Calculated properties

| formula | case | method | remark | result |
|---|---|---|---|---|
| gaseous ZnEt2(thf) | name: diethyl(tetrahydrofuran)zinc | B2GP-PLYP-D3(BJ)//ωB97X-D3(BJ) | not checked against measurements; the ion is at best metastable | vertical electron detachment energy of the weakly bound anionic fragment complex 0.27 eV |
| gaseous AlH3(PMe3) | name: trihydrido(trimethylphosphine)aluminium | ωB97M-V//ωB97X-D3(BJ) | not checked against measurements; the ion is at best metastable | vertical electron detachment energy of the weakly bound anionic fragment complex 1.12 eV |
| gaseous SeHMe | name: hydrido(methyl)selenium | r2SCAN-D4//ωB97X-D3(BJ) | not checked against measurements; not a one-electron transition, so may not be a spectrum's first strong band; the ion is at best metastable | vertical electron detachment energy of the weakly bound anionic fragment complex 2.01 eV |
| gaseous TaCl2I | name: dichloroiodotantalum | ωB97M-V//ωB97X-D3(BJ) | not checked against measurements; probably a little low, as the bonds to iodine come out too short | negative-ion vertical detachment energy 1.88 eV |
| gaseous Co(CO)(NO)(SMe2) | name: carbonyl(dimethyl sulfide)(nitrosyl)cobalt | r2SCAN-D4//ωB97X-D3(BJ) | not checked against measurements; not a one-electron transition, so may not be a spectrum's first strong band | negative-ion vertical detachment energy 1.10 eV |
| gaseous IrCp(PF3) | name: (cyclopentadienyl)(trifluorophosphine)iridium | ωB97M-V//ωB97X-D3(BJ) | not checked against measurements | negative-ion vertical detachment energy 2.13 eV |
| gaseous TaOCl | name: chlorooxotantalum | CCSD(T)//ωB97X-D3(BJ) | not checked against measurements | negative-ion vertical detachment energy 2.03 eV |
| gaseous RhI2 | name: rhodium diiodide | CCSD(T)//ωB97X-D3(BJ) | not checked against measurements; probably a little low, as the bonds to iodine come out too short | negative-ion vertical detachment energy 3.58 eV |
| gaseous Cu(NMe2)2 | name: bis(dimethylamido)copper | PBE0-D3(BJ)//ωB97X-D3(BJ) | not checked against measurements | negative-ion vertical detachment energy 1.91 eV |
| gaseous FeBr(CO)2 | name: bromodicarbonyliron | B2GP-PLYP-D3(BJ)//ωB97X-D3(BJ) | not checked against measurements; spin-contaminated | negative-ion vertical detachment energy 2.44 eV |
| gaseous AsS | name: arsenic monosulfide | B2GP-PLYP-D3(BJ)//ωB97X-D3(BJ) | not checked against measurements; spin-contaminated | negative-ion vertical detachment energy 1.79 eV |
| gaseous Fe(CO)4(NCMe) | name: (acetonitrile)tetracarbonyliron | PBE0-D3(BJ)//ωB97X-D3(BJ) | not checked against measurements | vertical electron detachment energy of the weakly bound anionic fragment complex 3.25 eV |
| gaseous C2Cl4 | name: tetrachloroethylene | CCSD(T)//ωB97X-D3(BJ) | not checked against measurements | negative-ion vertical detachment energy 2.71 eV |
| gaseous Zr(NEt2) | name: (diethylamido)zirconium | ωB97M-V//ωB97X-D3(BJ) | not checked against measurements | negative-ion vertical detachment energy 0.52 eV |
| gaseous GeMe3Br | name: bromotrimethylgermane | B2GP-PLYP-D3(BJ)//ωB97X-D3(BJ) | not checked against measurements; the ion is at best metastable | vertical electron detachment energy of the weakly bound anionic fragment complex 3.45 eV |
| gaseous GeMe3(NCO) | name: (isocyanato)trimethylgermane | PBE0-D3(BJ)//ωB97X-D3(BJ) | not checked against measurements; the ion is at best metastable | negative-ion vertical detachment energy 1.11 eV |
| gaseous RhCl2Br | name: bromodichlororhodium | ωB97M-V//ωB97X-D3(BJ) | not checked against measurements; a ground state's spin is unsure; not a one-electron transition, so may not be a spectrum's first strong band | negative-ion vertical detachment energy 4.89 eV |
| gaseous RhCp(CNMe) | name: (cyclopentadienyl)(methyl isocyanide)rhodium | PBE0-D3(BJ)//ωB97X-D3(BJ) | not checked against measurements | negative-ion vertical detachment energy 1.58 eV |
| gaseous H2S2 | name: disulfane | CCSD(T)//ωB97X-D3(BJ) | not checked against measurements | negative-ion vertical detachment energy 2.04 eV |
| gaseous CHClBr2 | name: dibromochloromethane | ωB97M-V//ωB97X-D3(BJ) | not checked against measurements; spin-contaminated | vertical electron detachment energy of the weakly bound anionic fragment complex 3.76 eV |
| gaseous As(NMe2) | name: (dimethylamido)arsenic | ωB97M-V//ωB97X-D3(BJ) | not checked against measurements | negative-ion vertical detachment energy 0.88 eV |
| gaseous CrO | name: chromium monoxide | B2GP-PLYP-D3(BJ)//ωB97X-D3(BJ) | not checked against measurements; a ground state's spin is unsure; spin-contaminated | negative-ion vertical detachment energy 1.78 eV |
| gaseous CF3CH=CHCF3 | name: (E)-1,1,1,4,4,4-hexafluoro-2-butene | ωB97M-V//ωB97X-D3(BJ) | not checked against measurements | negative-ion vertical detachment energy 1.27 eV |
| gaseous ZrF(NH2) | name: amidofluorozirconium | PBE0-D3(BJ)//ωB97X-D3(BJ) | not checked against measurements | negative-ion vertical detachment energy 0.70 eV |